r²SCAN gives the N-Si pair (NO–SiAl) in rhombohedral perovskite lanthanum aluminate (charge +4, C1 symmetry, local vibrational mode: the highest of 5 found about its light atoms) a share of the mode's kinetic energy (on the defect's Si) of 0.36, a share of the mode's kinetic energy (on an O 1.60 Å from the defect's Si, the higher in share of 2 such) of 0.34, a share of the mode's kinetic energy (on an O 1.60 Å from the defect's Si, the lower in share of 2 such) of 0.13, a share of the mode's kinetic energy (on the defect's N) of 0.12 and an angle of the motion from the c axis (for the defect's Si) of 52 degrees.

r2SCAN+rVV10 predicts that the band of the bend of CH bonded to two C and Ru (mixed with the C-C stretch of CH bonded to two C and Ru; the 4th highest in wavenumber of 8 such; 2 modes per cell) at the reacting site after the step Ru(chd)(CO)3 → Ru(chd)(CO)2* + CO (chd = 1,3-cyclohexadiene) on α-cristobalite SiO2(101) surface with 4.9 single silanol groups per nm² (1.6 nm² cell) (remark: not checked against measurements; the product may have lower forms) has an infrared intensity (per cell, field normal to the surface) of 0.2 km/mol.

r²SCAN predicts that InSb:Ge (F-43m, N_Ge = 4.5×10²⁰ cm⁻³, 3.12% of Sb sites) (periodic array of neutral dopants, at the undoped r2SCAN+rVV10 lattice, no spin-orbit coupling) (remark: the same calculation in HSE06 missed its lab check) has a computed change in the band gap on doping (between the host-like band edges) of -0.032 eV.

r²SCAN predicts that the Ti-F complex (substitutional Ti and off-center substitutional F on two Ru sites) in ruthenium in P63/mmc, #194 (96-site supercell, 1.98 Å apart, on lattice sites 2.65 Å apart, sharing 2 host neighbours, F beside 2 Ru) (remark: this method missed its lab check on indium's pairs in Cu and Ag; may include binding to the vacancy beside F; the interaction reaches far, so further shells and periodic images may matter) has a binding energy (positive if they attract) of 0.975 eV.

HSE06-D3(BJ)//r2SCAN+rVV10 predicts that the reaction GaCl3(g) + H* → GaCl2* + HCl(g) (exchange with a surface group; the molecule's Cl atom bonds to the surface group's H atom, and the rest of the molecule stays on the surface) at a surface P atom on H-terminated GaP(001)-(2×2) (one H on each dimer, 1.18 nm² cell) (remark: not checked against measurements; no saddle was found) has an activation barrier (from the adsorbed state) of 2.17 eV.

HSE06 gives a substitutional Cu impurity at the Mg site (CuMg) in periclase (magnesium oxide) (charge +1, spin 1, about Oh symmetry, nucleus: Mg with 6 O at 2.08 to 2.11 Å, 2.98 Å from the atom with the most spin, mean of 12 alike) (remark: the isotropic part lacks core polarization) a principal ²⁵Mg hyperfine value (smallest in size) of 0.21 MHz, a principal ²⁵Mg hyperfine value (middle in size) of 0.53 MHz and a principal ²⁵Mg hyperfine value (largest in size) of 0.59 MHz.

r2SCAN+rVV10 with HSE06 band edges predicts that Ni at an interstitial site (Ni_{i}) in 2H-molybdenum ditelluride (in the growth that favours it most, with chemical potentials relative to the elements of -0.07 eV for Ni) (remark: a lower state may be missing; the defect may not keep this charge in a larger cell; not checked against measurements) has a formation energy with Fermi level at valence band top (charge +2) of 0.86 eV.

PBEsol + Landauer transport gives W at the Σ5 (001) twist grain boundary in fcc Ir (substituting for Ir, 2.71 solute atoms per nm²) (remark: the same calculation in r2SCAN missed its lab check on pure metals' clean boundaries; may not be converged) a specific resistance added to the clean boundary's of 0.123 fΩ m², a specific resistance of 0.723 fΩ m², a mean electron reflection probability of 59.6 % and a Landauer conductance per area of 0.8239 ×10¹⁵ S/m².

optB86b-vdW predicts that a bilayer of GaSe-type GaInS2 (S-In-Ga-S from the bottom) on HfSe2 in AbC AbbA stacking (sites lettered from the bottom, anions in capitals, strained to a common lattice) (remark: not checked against measurements) has an electrostatic potential step (vacuum above minus below) of 329.9 mV, an interlayer shear mode of rigid layers of 15.5 cm-1 and an interlayer breathing mode of rigid layers of 27.8 cm-1.

harmonic transition-state theory on r2SCAN+rVV10//rev-vdW-DF2 gives the decomposition Mo((CH3)3CN)2(N(CH3)2)2(a) → Mo(CH3C(CH2)(CH3)N)((CH3)3CN)(N(CH3)2)2(a) + H(a) on pre-covered Mo(321), 5.4 CO nm⁻² (1.67 nm² cell) (remark: the same calculation in rev-vdW-DF2 missed its lab check on clean surfaces' barriers; may be too fast, as any rise to the separated fragments isn't counted) a log10 of the forward rate constant in s⁻¹ (200 °C) of 7.3, a log10 of the forward rate constant in s⁻¹ (300 °C) of 8.3, a log10 of the forward rate constant in s⁻¹ (400 °C) of 9.1 and a log10 of the reaction probability per collision from the gas (300 °C, if the layer doesn't block it) of 0.0.

r2SCAN+rVV10 gives one Ga atom on free-standing graphene with a six-atom hole (one ring) whose 6 rim atoms each carry one F (remark: not checked against measurements; a trap on the path costs more to leave) a barrier to pass through the sheet from where it lands of 0.43 eV.

ωB97M-V//PBE0-D3(BJ) gives the gas-phase reaction Mo(CO)5(NMe3) → Mo(CO)5 + NMe3 (remark: this method missed its lab check) a Gibbs energy of reaction at 700 K and 1 bar of 9 kJ/mol.

RPBE//rev-vdW-DF2 predicts that atomic I adsorbed on Ni/Si-terminated NiSi(111) precovered with 1.9 acac per nm² (1.54 nm² cell, acac: acetylacetonate) (remark: the same calculation in rev-vdW-DF2 missed its lab check on clean surfaces) has an adsorption energy (negative if bound) of -2.18 eV.

r2SCAN+rVV10 gives the TiN/o-Hf0.5Zr0.5O2/TiN stack in short circuit ((001)-oriented Pca2_1 film, Ti-terminated (111) electrodes) (8 cation planes thick, ordered alloy, rock-salt TiN strained to fit the film, abrupt single-domain model, polarization counted from cubic fluorite, with 1/2 O removed and 1/2 N added for each outermost cation at its top interface, polarized away from the top interface, at the interface that the polarization points away from) (remark: not checked against measurements; the film became distorted at an interface) an areal density of contacts from the film's Hf to the electrode's Ti of 12.6 per nm², a shortest length of contacts from the film's Hf to the electrode's Ti of 2.90 Å, a mean length of contacts from the film's Hf to the electrode's Ti of 3.40 Å, an areal density of contacts from the film's Zr to the electrode's Ti of 12.6 per nm², a shortest length of contacts from the film's Zr to the electrode's Ti of 2.93 Å and a mean length of contacts from the film's Zr to the electrode's Ti of 3.44 Å.

r²SCAN gives an In atom (with a share of the trapped electrons; neighbours O at 2.09, 2.12 and 2.22 Å; nearest metal Ga at 2.74 Å; 1.74 Å from the defect) at an O vacancy with one H 3.6 Å away (charge -1; as H on metal; the missing O was bonded to 3 In; the metals nearest to the vacant site are Ga at 1.7 Å, In at 1.7 Å, In at 2.3 Å, In at 3.1 Å and In at 3.1 Å) in amorphous In-Ga-Zn oxide (In:Ga:Zn = 3:1:1) (remark: not checked against measurements; a learned potential made the glass; it may ionize in a larger cell; metals trap two of the electrons, and in HSE06 such forms are almost never as stable as charge +1; without the cell's charged background, about 0.2 eV higher per unit of positive charge; with the core hole its sign may differ) an initial-state In 1s binding-energy shift (relative to its element's mean in the defect-free film) of 0.18 eV and an initial-state In 1s binding-energy shift (relative to the same atom without the defect) of 0.15 eV.

rev-vdW-DF2 predicts that the band of the Al-O stretch of OH bonded to two Al (mixed with the bend of OH bonded to two Al; 3 modes per cell) at the reacting site after the step O-H* + O-MoF5* → (O)2MoF4* + HF (earlier: MoF6 binds at O-H and loses F as HF) on surface-hydroxylated α-Al2O3(0001) with bridge-bonded OH at an areal density of 15.3 nm⁻² (1.4 nm² cell) (remark: such values missed their lab check in r2SCAN+rVV10; the product may have lower forms; less sure, as it couples to atoms that were held) has a harmonic wavenumber (intensity-weighted mean) of 694 cm-1.

optB88-vdW//rev-vdW-DF2 gives the reaction SiH2I2* → SiHI2* + H* on Si-terminated NiSi2(111) precovered with 15.6 Ni per nm² (1.15 nm² cell) (remark: the same calculation in rev-vdW-DF2 missed its lab check on clean surfaces' barriers; the top lies below the separated reactants or products) a reverse activation barrier from the separately adsorbed products of -0.03 eV and an energy of the transition state relative to the gas-phase reactant of -2.36 eV.

r²SCAN gives a Ga atom (bonded to 5 O; 2.49 Å from the defect) at an O vacancy with two H 4.2 and 7.2 Å away (charge +2; as one H on metal and a hydroxyl; the missing O was bonded to 3 Ga; the metals nearest to the vacant site are Ga at 1.9 Å, Ga at 2.2 Å, Ga at 2.3 Å, Ga at 3.0 Å and Ga at 3.0 Å) in In-Ga-O in the amorphous phase (In:Ga at. ratio 1:5) (remark: not checked against measurements; a learned potential made the glass; without the cell's charged background, about 0.2 eV higher per unit of positive charge; with the core hole its sign may differ) an initial-state Ga 1s binding-energy shift (relative to its element's mean in the defect-free film) of 0.14 eV and an initial-state Ga 1s binding-energy shift (relative to the same atom without the defect) of 0.51 eV.

B2GP-PLYP-D3(BJ)//ωB97X-D3(BJ) gives the gas-phase dissociative electron attachment e⁻ + Zr(tBu)(OMe)3 → Zr(tBu)(OMe)2⁻ + OCH3 (remark: not checked against measurements) a thermochemical threshold energy at 0 K of 4.87 eV.

HSE06 predicts that a substitutional Os impurity at the Hf site (OsHf) in monoclinic hafnium oxide (charge -1, spin 1/2, about C1 symmetry, nucleus: Hf with 7 O at 2.05 to 2.23 Å, 3.16 Å from the atom with the most spin) (remark: hardly checked against measurements for such a metal; the isotropic part lacks core polarization) has a principal ¹⁷⁷Hf hyperfine value (smallest in size) of 17.7 MHz, a principal ¹⁷⁷Hf hyperfine value (middle in size) of 18.5 MHz and a principal ¹⁷⁷Hf hyperfine value (largest in size) of 19.4 MHz.

LAK on r2SCAN geometries gives an O atom (bonded to 4 Zn; to 5 Zn without the defect; 3.94 Å from the defect) at interstitial H (charge -1; as a hydroxyl; nearest metals Zn at 2.4 Å, Zn at 2.5 Å, Zn at 2.5 Å, Zn at 2.8 Å and Zn at 3.1 Å) in Ga-Zn-O in the amorphous phase (Ga:Zn at. ratio 1:5) (remark: such values missed their lab check; a learned potential made the glass; it may ionize in a larger cell; metals trap two of the electrons, and in HSE06 such forms are almost never as stable as charge +1; the sign means little, as η is near 1) a quadrupole coupling C_Q of ¹⁷O of 3.27 MHz.

r2SCAN+rVV10 gives AsH3 on clean β-Si3N4(0001) (coverage 0.67 per nm², reacted: split into AsH (on N and Si), H (on Si) and H (on N), 2 As-H bonds opened) (remark: not checked against measurements; the surface is metastable, as it has a lower form; other products may be lower) a reactive adsorption energy from the gas (negative if exothermic) of -3.67 eV.

LAK on r2SCAN geometries gives a Zn atom (bonded to 5 O; 3.18 Å from the defect) at an O vacancy (charge +2; the missing O was bonded to 2 In and 1 Ga; nearest metals Ga at 2.3 Å, In at 2.5 Å, Zn at 2.6 Å, In at 2.9 Å and Zn at 3.2 Å) in a-InGaZnO4 cooled at a rate of 3 × 10¹² K/s (remark: such values missed their lab check; a learned potential made the glass; includes a lasting rearrangement of the glass) a quadrupole coupling C_Q of ⁶⁷Zn of 21.4 MHz.

HSE06 predicts that the Li-Sc pair (LiAl–ScAl) in wurtzite aluminum nitride (charge +1, spin 3/2, about Cs symmetry, nucleus: Al with 4 N at 1.87 to 1.89 Å, 5.1 Å from the atom with the most spin, mean of 2 alike) (remark: the isotropic part lacks core polarization) has a principal ²⁷Al hyperfine value (smallest in size) of -8.46 MHz, a principal ²⁷Al hyperfine value (middle in size) of -9.45 MHz and a principal ²⁷Al hyperfine value (largest in size) of -9.54 MHz.

r2SCAN with HSE06 band edges gives Re on Zr's site in ZrO2 in Pca21 (in the growth that favours it most, with chemical potentials relative to the elements of 0 eV for Re and -6.26 eV for Zr) (remark: not checked against measurements) a formation energy with Fermi level at valence band top (charge -4) of 19.65 eV.

PBEsol ΔSCF on r2SCAN+rVV10 geometries gives a C atom (bonded to H and 2 C; one of 5 alike) of intact adsorbed aniline on pristine bixbyite-type In2O3(111) (coverage 0.56 per nm²) (remark: not checked against measurements) a core-level C 1s binding-energy shift (relative to C bonded to H and 2 C in gaseous aniline, a mean over 5 such atoms) of 0.33 eV.

harmonic transition-state theory on rev-vdW-DF2 gives the surface step AlH(CH3)2(ads) → AlH(CH3)(ads) + CH3(ads) on Al/Ni-terminated NiAl(110) with a preadsorbed Cp coverage of 3.7 nm⁻² (1.64 nm² cell) (remark: this method missed its lab check on clean surfaces' barriers; the barrier may be far too high, as the path may not begin at the reactant's lowest pose) a log10 of the backward rate constant in s⁻¹ (300 °C, per site at unit coverages) of 9.1.

r2SCAN+rVV10 gives the reaction Si-O + H2S → Si-SH + H-O of one molecule with one Si-O bond in borophosphosilicate glass with three B and two P to 14 Si (modelled as Si28B6P4O75) (at one 1.62 Å bond picked as typical, with the attacked Si bonded to 4 O, and the leaving O to 2 Si at an angle of 136° to the bond) (remark: barely checked against measurements; the glass is a bond-switching model; probably about 0.2 eV too low, to judge by coupled cluster on molecules) a transition-state energy (relative to the free gas and the empty glass) of 2.25 eV and an activation barrier (from the molecule's lowest state beside the bond) of 1.75 eV.

ωB97M-V/SMD//B3LYP-D4 with no outer waters gives aqueous [Cr(C6H4O2)2(H2O)2]⁻ (octahedral, quartet, ligand bound by 4 phenolic O; ligand, in any protonation state: catecholate) a lowest Wiberg bond order from Cr to the ligand's phenolic O of 0.44, a highest Wiberg bond order from Cr to the ligand's phenolic O of 0.50, a lowest Wiberg bond order from Cr to water of 0.23 and a highest Wiberg bond order from Cr to water of 0.24.

ωB97X-D3(BJ) gives the gas-phase ligand exchange Pt(CH3)3Cp + AlCl3 → Pt(CH3)2CpCl + Al(CH3)Cl2 a Pt-Cl distance (new bond in the first product) of 2.31 Å, a Pt-Cl Mayer bond order (new bond in the first product) of 0.82, a Hirshfeld charge on the Pt in the first product of 0.49 e, a Al-C distance (new bond in the second product) of 1.93 Å, a Al-C Mayer bond order (new bond in the second product) of 1.13 and a Hirshfeld charge on the Al in the second product of 0.56 e.

rev-vdW-DF2 gives H abstraction from HCOOH* forming HCOO* and H* on Rh(211) functionalized with 1.7 acac per nm² (1.78 nm² cell, acac: acetylacetonate) a O-H distance in the transition state (breaking bond) of 1.53 Å, a magnitude of the transition state's imaginary frequency (rigid slab) of 241 cm-1, a net Bader charge on the adsorbate in the transition state of -0.37 e and a zero-point correction to the forward barrier of -0.19 eV.

r2SCAN-D4//rev-vdW-DF2 gives solid Al2(C5H10N)2(Me)4 (C5H10N has SMILES [NH-]C1CCCC1) (molecular crystal, space group P41212, 4 formula units per primitive cell) (remark: the same calculation in rev-vdW-DF2 missed its lab check on differences between like compounds; melting and decomposition are ignored; this method overstates metal-organics' vapor pressures, on average over tenfold) a log10 of the vapor pressure in Pa (25 °C) of -1.1, a log10 of the vapor pressure in Pa (100 °C) of 2.7, a log10 of the vapor pressure in Pa (150 °C) of 4.5, a log10 of the vapor pressure in Pa (200 °C) of 5.8 and a sublimation temperature at a vapor pressure of 1 Torr of 360 K.